First-principles data

Calculations on a sheet of MoTe2 (P21/m) (2 layers) with PBE+D3(BJ) yield a mean NN distance of 2.725 Å, a thickness excluding van der Waals radii of 10.73 Å and an average spacing between neighboring layers of 6.632 Å.
Calculations on a nanosheet of NbWS2Se2 (Cm, monoclinic) (1 layer) with PBE+D3(BJ) yield a mean NN distance of 2.464 Å, a thickness excluding van der Waals radii of 3.285 Å, a unit cell dimension a of 3.305 Å and a b-axis length of 5.733 Å.